Simulation summary

Crystal	Case	Theory	Remark	Segregation energy from the film's middle (negative if favorable) [eV per Sc]
isolated GaN(10$\bar{1}$0) slab of 6 cation planes built from the P6_3mc wurtzite phase	p(2×1), clean surfaces, 1 Sc on Ga sites per 33 Å², dopants one cation layer below the surface	one-shot HSE06 on r2SCAN+rVV10 orbitals and geometries	the same calculation in r2SCAN+rVV10 missed its lab check	-0.028